r2SCAN+rVV10 gives a surface Ru atom (bonded to O and 9 Ru, and to C of the adsorbate; 1.1 Å below the adsorbate-free surface's top heavy atom) beside intact adsorbed COS on Ru(0001)-p(2×2)-O (θ = 1/4, hcp sites) (surface coverage 0.99 nm⁻²) (remark: partly dissociated, with a bond stretched by over 18%; at best metastable, as a reacted form is lower) a d(Ru–O) of 2.04 angstrom, a minimum Ru–Ru bond length of 2.62 angstrom, a length of the longest ruthenium–ruthenium bond of 2.81 angstrom and a d(Ru–C_ads) of 2.02 angstrom.